Calculated properties

Crystal, Case, Method, Average length of the Mo–N bonds [angstrom], Shortest nonbonded H...H distance between molecules [angstrom], Shortest non-bonded C...H distance between molecules [angstrom], Shortest nonbonded C...C distance between molecules [angstrom]
solid Mo(C11H19N2)4 (C11H19N2 has SMILES CC(C)(C)c1cc(C(C)(C)C)[n-]n1), "molecular crystal, space group C2/c, 2 formula units per primitive cell", rev-vdW-DF2, 2.151, 2.09, 2.77, 3.63